{"formula": "Ti4GaGe", "sg": "P-6m2", "xc": "LAK", "remark": "doubtful: it includes the strain energy of another functional's geometry", "heat of formation [eV per atom]": -0.47}
{"formula": "TaNbCSe2", "sg": "C2/m", "xc": "MACE-MPA-0 (machine-learned potential)", "remark": "doubtful: it includes the strain energy of another functional's geometry", "mixing energy relative to Nb2CSe2 and Ta2CSe2 in the R-3m structure [meV per atom]": -4.678}
{"formula": "Ti4C3O", "sg": "Cmmm", "xc": "PBEsol", "density of states within about 0.2 eV of the Fermi energy [states/eV per atom]": 0.315}
{"formula": "trigonal CdMg2P2", "sg": "P3m1", "xc": "SCAN", "heat of formation [eV per atom]": -0.55}
{"formula": "Au3VSe4", "sg": "P-43m", "xc": "PBEsol", "remark": "doubtful", "ε∞ (isotropic average)": 10.42, "orientationally averaged refractive index in the long-wavelength limit": 3.228}
{"formula": "rhombohedral AsCa2PS6", "sg": "R3", "xc": "LDA", "V/N [Å3/atom]": 22.6}
{"formula": "rhombohedral Hg4Se3Te", "sg": "R3m", "case": "in the Cd4Se3Te lattice", "xc": "HISS+SOC", "theoretical E_gap [eV]": 0.00}
{"formula": "trigonal Ca3SSe2", "sg": "P-3m1", "case": "P = 1 GPa", "xc": "DD-RSH-CAM", "theoretical direct gap Eg,dir [eV]": 4.509}
{"formula": "orthorhombic CoHfNiTi", "sg": "Amm2", "xc": "HSE06", "theoretical E_gap [eV]": 0.00}
{"formula": "tetragonal GeSi3", "sg": "I-42d", "case": "uniaxial strain ∥ [100]: -3%", "xc": "Tersoff (force field)", "strain energy [meV per atom]": 5.724, "stress along the uniaxial loading direction (positive for tension) [GPa]": -2.874}
{"formula": "orthorhombic Cd4MgSe2Te3", "sg": "Imm2", "xc": "PET-OMat-S (machine-learned potential)", "V/N [Å3/atom]": 33.3}
{"formula": "Cs2Rb2NaAg3S4", "sg": "Fmm2", "case": "on the lattice of Cs2Rb2K3NaS4", "xc": "PBEsol", "remark": "without LO-TO splitting", "highest Γ-point phonon frequency [cm-1]": 192}
{"formula": "cubic F6LiTe", "sg": "Fm-3m", "xc": "PBEsol", "ν (Hill average)": 0.307, "isotropic aggregate VP [km/s]": 3.798, "polycrystalline transverse sound velocity [km/s]": 2.003, "elastic-constant Debye temperature TD [K]": 264.7}
{"formula": "tetragonal AlGa2InSb4", "sg": "P-42m", "case": "(001) plane strained biaxially by -1%", "xc": "GW (G0W0 from r²SCAN)", "theoretical direct gap Eg,dir [eV]": 0.924}
{"formula": "tetragonal AcNaPb2S4", "sg": "I4/mmm", "xc": "PBEsol", "remark": "doubtful", "ε∞ (isotropic average)": 10.93, "orientationally averaged refractive index in the long-wavelength limit": 3.306}
{"formula": "tetragonal Ba2CP2Sc2", "sg": "I4/mmm", "xc": "LDA", "density of states within about 0.2 eV of the Fermi energy [states/eV per atom]": 0.086}
{"formula": "rhombohedral AsCdLuS", "sg": "R3m", "xc": "PET-MAD-S 1.6 (machine-learned potential)", "elastic stiffness c44 [GPa]": 8.96, "ν (Hill average)": 0.404, "isotropic aggregate VP [km/s]": 3.348, "polycrystalline transverse sound velocity [km/s]": 1.345, "elastic-constant Debye temperature TD [K]": 149.0}
{"formula": "Li4TiSnO6", "sg": "C2/m", "xc": "LDA", "theoretical E_gap [eV]": 2.39}
{"formula": "tetragonal AlZn3", "sg": "I4/mmm", "xc": "HSEsol", "remark": "without LO-TO splitting", "highest Γ-point phonon frequency [cm-1]": 239}
{"formula": "rhombohedral Cl6HgNa2Pb", "sg": "R3", "case": "uniaxial strain ∥ [1-100]: -0.75%", "xc": "LDA", "theoretical direct gap Eg,dir [eV]": 3.058}
{"formula": "triclinic CuC2NH2Br", "sg": "P-1", "case": "+2.4% (010) biaxial strain, out-of-plane dimension fixed", "xc": "rVV10", "strain energy [meV per atom]": 1.898, "⟨σ∥⟩ (tension positive) [GPa]": 0.840}
{"formula": "hexagonal GaInO7Zn4", "sg": "P6_3/mmc", "case": "uniaxial strain ∥ [1-100]: +1%", "xc": "r²SCAN+D3(BJ)-ATM", "ε∞ (isotropic average)": 4.159, "orientationally averaged refractive index in the long-wavelength limit": 2.039}
{"formula": "tetragonal Al2SSi", "sg": "I-42d", "xc": "r2SCAN", "K0 [GPa]": 72}
{"formula": "AuCd", "sg": "R-3m", "case": "on the lattice of AuAg", "xc": "HSE06", "density of states within about 0.2 eV of the Fermi energy [states/eV per atom]": 0.236, "mean Fermi velocity ⟨vF⟩ [10⁵ m/s]": 14.60}